Simulation summary

As measured, LaAlO3 (cubic, Pm-3m) at ambient pressure has a = 3.792 Å (cubic cell). As measured, LaAlO3 (rhombohedral perovskite, R-3c) at ambient pressure has a density of 6.51 g/cm³. LDA gives cubic lanthanum aluminate [Pm3̄m, no. 221] (at 3 GPa) a unit-cell edge length a of 3.728 Å, a theoretical density of 6.854 g/cm^3, a mean distance to the closest neighbouring atom of 2.019 Å, a shortest center-to-vertex distance in the La coordination polyhedron of 2.636 Å, a largest La–ligand distance in the first coordination shell of 2.636 Å and a dilatation ΔV/V of -1.298 %. r2SCAN predicts that Sr2Tl2NP [Pmmm] (at 2 GPa) has a unit-cell edge length a of 4.501 Å, a unit-cell parameter b of 4.919 Å, a c of 7.240 Å, a theoretical density of 6.516 g/cm^3, a mean distance to the closest neighbouring atom of 2.554 Å and a shortest center-to-vertex distance in the Sr coordination polyhedron of 2.951 Å.